{"compound": "orthorhombic GaPO₄", "space_group": "C222₁", "method": "r2SCAN", "maximum thickness-shear electromechanical coupling coefficient k² [%]": 5.0, "largest transverse piezoelectric stress coefficient e31,f of a film clamped in plane [C m⁻²]": 0.33, "max. harvester FoM e31,f²/ε [GPa]": 2.5}
{"compound": "orthorhombic SrMgF₄", "space_group": "Cmc2₁", "method": "r2SCAN", "maximum thickness-shear electromechanical coupling coefficient k² [%]": 34.9}
{"compound": "monoclinic Na₇(HPO₄)₂(PO₄)", "space_group": "Pc", "method": "r2SCAN", "maximum thickness-shear electromechanical coupling coefficient k² [%]": 13.9, "largest transverse piezoelectric stress coefficient e31,f of a film clamped in plane [C m⁻²]": 0.46, "max. harvester FoM e31,f²/ε [GPa]": 3.5}
{"compound": "orthorhombic Rb₂Be₂Si₂O₇", "space_group": "Pnn2", "method": "r2SCAN", "maximum thickness-shear electromechanical coupling coefficient k² [%]": 0.1}
{"compound": "NaSnBr3", "space_group": "P31c", "method": "r2SCAN+rVV10", "maximum thickness-shear electromechanical coupling coefficient k² [%]": 7.1}
{"compound": "rhombohedral LiSnBr₃", "space_group": "R3c", "method": "r2SCAN+rVV10", "maximum thickness-shear electromechanical coupling coefficient k² [%]": 36.3}
{"compound": "hexagonal BaSmO(BO₃)", "space_group": "P-6m2", "method": "PBEsol", "maximum thickness-shear electromechanical coupling coefficient k² [%]": 27.0, "largest transverse piezoelectric stress coefficient e31,f of a film clamped in plane [C m⁻²]": 3.39, "max. harvester FoM e31,f²/ε [GPa]": 31.8}